DFT results

Formula  Symmetry  System  Functional  Remark  Result
transition state for the insertion reaction SiH2I2 + SiCl2 → SiH2ISiCl2I in the gas phase  -  reaction path with 2S+1 = 1  ωB97X-D3(BJ)  -  Si-I distance (breaking bond) 2.57 Å; Si-I Mayer bond order (breaking bond) 0.82; Si-Si distance (forming bond) 2.58 Å; Si-Si Mayer bond order (forming bond) 0.54; Si-I distance (forming bond) 2.73 Å; Si-I Mayer bond order (forming bond) 0.61
the gas-phase dissociation InH2(OiPr) → InH2 + OiPr  -  -  r²SCAN-D4//ωB97X-D3(BJ)  not checked against measurements  bond dissociation energy at 0 K 3.20 eV
H atom elimination from HO2 upon gas-phase electron capture to leave the O2⁻ anion  -  parent molecule: hydroperoxyl radical  PBE0-D3(BJ)//ωB97X-D3(BJ)  not checked against measurements  thermochemical threshold energy at 0 K 1.67 eV
a-In–Ga–Zn–O with cation ratio In:Ga:Zn = 4:1:1  -  O atom (neighbours Ga at 1.85 Å (which has 5 O), In at 2.03 Å (4 O), In at 2.14 Å (6 O)), non-defective cell, melt-quench realization 2, spectrum broadened by 1 eV, photon energies calibrated using the experimental ZnO peak  r²SCAN with a full core hole  not checked against measurements; a learned potential made the glass  peak cross-section of the O K-edge absorption (1st of 3 peaks) 1.05 Mb; peak cross-section of the O K-edge absorption (2nd of 3 peaks) 0.75 Mb; peak cross-section of the O K-edge absorption (3rd of 3 peaks) 0.62 Mb
BH2OCH(CH2N(CH3)2)(CH3)* on Cu(111)  -  -  rev-vdW-DF2  -  C-N bond length within the adsorbate 1.48 Å
initially bare InP(110), after adsorbing 10.9 Cl per nm²  -  1.47 nm² cell  RPBE//r²SCAN+rVV10  a rebuilt layer, which a real surface needn't reach; r2SCAN+rVV10 missed its lab check on level shifts  shift of the vacuum level from the unmodified surface (against the potential deep in the slab) 0.56 eV
OH-covered Cu2O(100) (5.6 bridging OH per nm²), a model for native Cu oxide  -  reaction Ru(tmm)(CO)3 → C7H5O3Ru* + H* (by C-H scission; Ru(tmm)(CO)3 = tricarbonyl(trimethylenemethane)ruthenium), lateral cell area: 1.43 nm²  r²SCAN+rVV10  -  Bader charge of the reacting Cu atom at the transition state 0.54 e; Bader charge of the reacting O atom at the transition state -1.19 e; Bader charge of the reacting C atom at the transition state -0.49 e; Bader charge of the reacting H atom at the transition state 0.45 e
HfZrO4  Pc  vacancy of Zr, net spin 1 μB at charge -1 and 0 μB at charge -2  r²SCAN + one-dimensional multiphonon theory with HSE06 coupling  the host also self-traps holes; from an extrapolated curve; near or past the s-wave limit, so it only shows fast capture; such values missed their lab check badly, and real capture can be far faster  direct multiphonon capture cross-section at 300 K (hole capture at charge -2) 3.6e-13 cm²
amorphous HfO2 with 6.7 OH per nm²  -  reaction O-H* + HfCpCl3 → O-Hf(C5H5)Cl2* + HCl (HfCpCl3 = trichloro(cyclopentadienyl)hafnium) at a full inhibitor layer of (dimethylamino)trimethylsilane (bound by SiMe3(NMe2) + H* → SiC3H9* + C2H7N; 2.5 per nm²), less one molecule per cell,, 1.19 nm² cell  r²SCAN+rVV10  one patch of a glass that a learned potential made  reacting H-Cl distance at the transition state 1.41 Å; reacting Hf-O distance at the transition state 2.01 Å; reacting O-H distance at the transition state 1.42 Å; reacting Hf-Cl distance at the transition state 3.12 Å
neutral Ar atom interacting with a neutral W atom in vacuum  -  lowest state found, referenced to the free atoms  scalar-relativistic LDA  not checked against measurements  interaction energy (0.7 Å apart) 580.6 eV; interaction energy (0.8 Å apart) 352.4 eV; interaction energy (0.9 Å apart) 217.7 eV
methylated amorphous SiO2 (a model of SiOCH), with 2.8 Si-CH3 and 1.4 OH per nm², carrying the product of O-H* + Ru(cymene)(chd) → O-Ru(cymene)(chd·H)*  -  reaction Ru(cymene)(chd·H)* + H2 → RuH(cymene)(chd·H)* + H* (with that H on an atom that held the fragment), lateral cell area: 1.45 nm²  ωB97M-V//r²SCAN+rVV10  not checked against measurements; a product has no bond to the surface, and might desorb; one patch of a glass that a learned potential made; other bonds change too; the slab may have a lower form  reaction energy (from the separated reactants to the adsorbed products) -0.58 eV
the gas-phase reaction InH2(NEtMe) → InH3 + MeN=CHMe  -  -  transition-state theory on ωB97M-V//PBE0-D3(BJ)  not checked against measurements  log10 of the high-pressure rate constant in s⁻¹ (200 °C) -1.2; log10 of the high-pressure rate constant in s⁻¹ (300 °C) 1.3; log10 of the high-pressure rate constant in s⁻¹ (400 °C) 3.1
amorphous InGaZnO4 of low density (4.75 g/cm³)  -  O atom (bonded to 1 In, 1 Ga and 2 Zn; 3.73 Å from the defect) at an O vacancy holding two H (charge +2; as one H on metal and a hydroxyl; the missing O was bonded to 2 In and 1 Zn; nearest metals In at 2.0 Å, Zn at 2.5 Å, Zn at 2.8 Å, Zn at 3.7 Å and Ga at 4.0 Å)  LAK on r²SCAN geometries  such values missed their lab check; a learned potential made the glass; includes a lasting rearrangement of the glass  quadrupole coupling C_Q of ¹⁷O 3.57 MHz
MoCl5* → MoCl4* + Cl* on Mo(110) precovered with 10.7 NH/nm²  -  simulation cell of 1.12 nm² in the surface plane  harmonic transition-state theory on r²SCAN+rVV10//rev-vdW-DF2  the same calculation in rev-vdW-DF2 missed its lab check on clean surfaces' barriers; the barrier may be too high, as the path starts above the reactants' lowest state; the layer rearranges into a higher form than its reference, and a lower one may exist; may be too fast, as any rise to the separated fragments isn't counted  log10 of the reaction probability per collision from the gas (300 °C, if the layer doesn't block it) 0.0
Fe3C-type Pt3Si  -  relaxed using the r2SCAN functional, c the shortest axis and b the longest  HSE06 + Boltzmann transport with a constant mean free path  the same calculation in r2SCAN missed its lab check; a component's sign depends on the scattering that is assumed  ordinary weak-field Hall coefficient at 295 K (negative if electron-like) (field along a) 5.86 ×10⁻¹⁰ m³/C; ordinary weak-field Hall coefficient at 295 K (negative if electron-like) (field along b) -4.52 ×10⁻¹⁰ m³/C; ordinary weak-field Hall coefficient at 295 K (negative if electron-like) (field along c) 9.90 ×10⁻¹⁰ m³/C; ordinary weak-field Hall coefficient at 295 K (negative if electron-like) (averaged over directions) 3.75 ×10⁻¹⁰ m³/C
reaction of RuO4 gas with 4 CH3CH(CH3)OH gas to form solid ruthenium, 4 CH3C(CH3)O(g) and 4 H2O(g)  -  -  RPBE//rev-vdW-DF2  this method missed its lab check, putting depositions too far uphill  electronic reaction energy -3.63 eV; reaction free energy with each gas at 1 bar (200 °C) -6.43 eV; reaction free energy with each gas at 1 bar (300 °C) -6.96 eV; reaction free energy with each gas at 1 bar (400 °C) -7.50 eV
gaseous FeOBr2  -  name: dibromooxoiron  CCSD(T)//ωB97X-D3(BJ)  not checked against measurements  vertical ionization energy 10.34 eV; adiabatic ionization energy (the cation is rearranged) 9.69 eV; adiabatic electron affinity 4.17 eV; anion vertical detachment energy 4.64 eV
single C-for-Se substitution in a freestanding 2H-WSe2 monolayer strained in plane to εxx = εyy = −2%  -  -  DFT-HSE06  a lower bound, as the guest's own compounds aren't counted; not checked against measurements  formation energy when neutral (W-rich, with C from graphite) 2.28 eV; formation energy when neutral (Se-rich, with C from graphite) 3.23 eV
N on O's site in amorphous In-Ga-Zn oxide (In:Ga:Zn = 1:3:2)  -  at an O site originally bonded to Ga at 1.85 Å, Ga at 1.87 Å, Ga at 1.89 Å  DFT-r2SCAN  a learned potential made the glass; not checked against measurements, and a related check on crystals missed; one site in one model  transition level above valence band (+1/-1) 0.41 eV
neutral Pd atom interacting with a neutral Cd atom in vacuum  -  different orbitals for different spins, lowest state found  scalar-relativistic LDA  unlike r2SCAN's  net number of unpaired spins (0.4 Å apart) 4; net number of unpaired spins (1.2 Å apart) 0.00
a-Si3N4 slab terminated by NH2 (4.3 nm⁻²) and NH (4.3 nm⁻²)  -  reaction [C4H8O]* + Mo(PhEt)2 → [C4H8O]Mo(PhEt)* + PhEt (Mo(PhEt)2 = bis(ethylbenzene)molybdenum) at a full inhibitor layer of butanal (bound by butanal → C4H8O*; 0.9 per nm²), lateral cell area: 1.16 nm²  optB88-vdW//r²SCAN+rVV10  not checked against measurements; crowded by its periodic images; from a constrained structure, not a true saddle; its edge-sharing tetrahedra may be unusually reactive; one patch of a glass that a learned potential made; the slab has a lower form  activation barrier (from the adsorbed state) 2.06 eV
bare C54-TiSi2(001)  -  C atom (bonded to 3 H and C) of intact adsorbed EtCOOH, coverage 0.64 per nm²  r²SCAN on r²SCAN+rVV10 geometries  the thin slab distorts; the surface is metastable, as it has a lower form; a bond of the surface opens  Bader charge of C (ground state) 0.03 e; Bader charge of C (with the core hole, counting its charge) -1.12 e; adsorbate's gain of Bader electrons with the core hole (which overstates the charge transfer) 0.33
Ta  Im-3m  randomly placed Si atoms on Ta sites, 3.0 per 100 lattice sites  LDA on PBEsol geometries  -  density of states at the Fermi level 1.2 states/(eV atom)
amorphous In-Ga oxide (In:Ga = 1:2)  -  In atom (bonded to 5 O at 2.08 to 2.14 Å), defect-free, quenched sample 2  r²SCAN with semicore states  such values missed their lab check, which had only other elements; a learned potential made the glass  quadrupole coupling C_Q of ¹¹⁵In -169 MHz
gas-phase dissociation SiF4(NHMe2) → SiF3(NHMe2) + F  -  -  r²SCAN-D4//ωB97X-D3(BJ)  not checked against measurements  bond dissociation energy at 0 K 6.64 eV
gas-phase negative ion formation via e⁻ + ClCN → CN + Cl⁻  -  parent molecule: cyanogen chloride  PBE0-D3(BJ)//ωB97X-D3(BJ)  not checked against measurements  thermochemical threshold energy at 0 K 1.07 eV
amorphous Al2O3 with 7.2×10¹⁴ F atoms/cm²  -  ligand transfer F* + SnCl4 → Cl* + SnFCl3, which hands Cl to a top Al atom (originally bonded to 2 O and 2 F), lateral cell area of 1.11 nm²  transition-state theory on r²SCAN+rVV10  this method missed its lab check on barriers; a higher saddle may lie on the way; a lower path may exist; one patch of a glass that a learned potential made; the products lie above the transition state; the surface is metastable, as it has a lower form  log10 of the rate of crossing the barrier in s⁻¹ (from the gas at 1 Torr, per free site, 150 °C) -0.1; log10 of the rate of crossing the barrier in s⁻¹ (from the gas at 1 Torr, per free site, 250 °C) -0.1; log10 of the rate of crossing the barrier in s⁻¹ (from the gas at 1 Torr, per free site, 350 °C) -0.1; log10 of the rate constant of crossing the barrier in s⁻¹ (from the adsorbed state, 150 °C) 4.0; log10 of the rate constant of crossing the barrier in s⁻¹ (from the adsorbed state, 250 °C) 5.5; log10 of the rate constant of crossing the barrier in s⁻¹ (from the adsorbed state, 350 °C) 6.5
wurtzite gallium nitride  No. 186  Sr at the Ga position, charge state -1  HSE06 (partly with r²SCAN force constants) + T-matrix  not checked against measurements; the defect's scattering is probably a little low; a weak resonance can come from the cell's size; from a small supercell, whose images affect the defect strongly  resonant phonon-scattering frequency 2.8 THz
GaAl7N8  Cm  Sn on Al's site, an ordered alloy, on the 4b site with 4 N neighbours at a mean 1.89 Å, with the pure elements as reservoirs  r²SCAN with HSE06 band edges  not checked against measurements  formation energy with Fermi level in mid gap 4.15 eV; most stable charge with Fermi level in mid gap 1 e
gaseous RuOBr3  -  name: tribromooxoruthenium  ωB97M-V without VV10//ωB97X-D3(BJ)  -  dipole moment 0.73 D
GaAs  F-43m  C on As's site at the Ga core of the 90° Shockley partial, Burgers vector 1/6⟨112⟩, line along ⟨110⟩, glide plane (111), core structure: glide set, with the double-period reconstruction, one defect per 16.0 Å of line  DFT-r2SCAN  -  distance from C to its nearest atom (at the core, charge +1) 1.97 Å; Löwdin charge of C (at the core, charge +1) -0.78 e; distance of its best site from the core's centre (charge +1) 4.7 Å; excess Voronoi volume of its best site in the clean core (charge +1) -0.8 %
gaseous MoO(acac)2  -  name: bis(acetylacetonato)oxomolybdenum  ωB97M-V//ωB97X-D3(BJ)  not checked against measurements  vertical electron affinity 0.04 eV